Relaxed structures from a DFT study of the aqueous cleavage of the Si-As bond of SiH2(OH)-AsH2 (a cluster model of arsenic-doped silicon) by HF2⁻ with NH4⁺; 3 further explicit waters, its parts already together

They can include metastable forms and fragments. Learned potentials proposed many of the starting structures.

The reactants' complex (1 As, 2 F, 16 H, 1 N, 4 O and 1 Si atoms, singlet), relaxed in B3LYP-D4 in a continuum of water:
25
pbc="F F F"
O 1.183 0.978 -1.004
Si 1.424 2.599 -0.779
As 0.05 3.64 0.86
F -1.098 0.084 -1.548
F -1.138 -1.997 2.231
N -2.049 0.275 0.909
O 0.428 -2.775 0.647
O -0.833 -2.487 -1.681
O 2.342 -0.913 0.566
H 0.258 0.634 -1.249
H 1.22 3.342 -2.052
H 2.839 2.739 -0.358
H 0.146 2.456 1.817
H -1.236 3.142 0.209
H -0.407 -2.368 1.506
H -3.07 0.358 0.935
H -1.713 0.192 -0.094
H -1.637 1.117 1.326
H -1.753 -0.562 1.454
H -0.015 -2.721 -0.25
H 1.178 -2.114 0.614
H -0.937 -1.493 -1.701
H -0.3 -2.709 -2.458
H 3.152 -1.208 0.124
H 1.965 -0.211 -0.023

The products' complex (1 As, 2 F, 16 H, 1 N, 4 O and 1 Si atoms, singlet), relaxed in B3LYP-D4 in a continuum of water:
25
pbc="F F F"
O -0.348 0.058 -1.787
Si 0.179 1.657 -1.648
As 1.415 -2.734 -0.678
F 1.872 1.128 -1.502
F -1.49 2.199 -1.778
N -1.723 -0.629 0.612
O 0.396 -0.214 2.423
O -3.265 1.757 0.237
O 2.656 0.207 0.917
H 0.363 -0.607 -1.753
H 0.528 2.407 -2.877
H 0.264 2.247 -0.29
H 1.317 -4.234 -0.932
H 2.82 -2.827 -0.093
H 1.209 -0.043 1.884
H -2.192 -1.531 0.737
H -1.279 -0.573 -0.326
H -2.408 0.152 0.668
H -0.979 -0.501 1.337
H 0.741 -2.823 0.685
H 0.28 0.585 2.96
H -3.16 2.45 0.907
H -2.65 2.01 -0.487
H 2.405 0.528 0.021
H 3.051 -0.666 0.762

An intermediate (1 As, 2 F, 16 H, 1 N, 4 O and 1 Si atoms, singlet), relaxed in B3LYP-D4 in a continuum of water:
25
pbc="F F F"
O -0.548 1.445 -0.162
Si 1.292 2.159 0.524
As 2.356 0.367 -0.651
F 2.717 2.826 1.194
F -1.17 -0.944 0.601
N 0.926 -1.788 1.922
O -0.94 0.909 -2.801
O -0.501 -1.654 -1.874
O -3.702 -1.278 1.283
H -0.68 1.384 -1.145
H 0.87 3.387 -0.183
H 0.689 1.817 1.831
H 1.782 0.732 -2.01
H 3.664 1.109 -0.893
H -0.804 0.541 0.183
H 1.733 -1.527 1.34
H 0.916 -2.805 2.058
H 1.01 -1.328 2.836
H 0.039 -1.468 1.428
H -1.865 1.007 -3.071
H -0.831 -0.053 -2.593
H 0.469 -1.674 -1.843
H -0.768 -1.452 -0.942
H -2.752 -1.135 1.045
H -3.903 -0.581 1.924

An intermediate (1 As, 2 F, 16 H, 1 N, 4 O and 1 Si atoms, singlet), relaxed in B3LYP-D4 in a continuum of water:
25
pbc="F F F"
O 0.852 -0.504 -1.668
Si -0.406 -1.593 -1.288
As -2.016 -0.096 -2.504
F -0.833 -0.453 2.818
F 0.786 -2.532 -0.286
N -1.634 1.453 0.944
O 1.252 -1.273 2.024
O 2.568 0.987 1.432
O 0.772 1.896 -0.437
H 1.72 -0.806 -1.354
H -1.23 -1.447 -0.055
H -0.601 -2.789 -2.147
H -1.67 -0.469 -3.946
H -3.165 -1.105 -2.436
H 1.112 -1.78 1.186
H -1.406 0.732 1.661
H -0.761 1.716 0.429
H -2.313 1.072 0.274
H -2.037 2.279 1.399
H 0.095 -0.833 2.46
H 1.795 -0.471 1.778
H 2.006 1.41 0.739
H 3.435 0.861 1.016
H 0.895 2.657 -1.025
H 0.783 1.089 -1.016
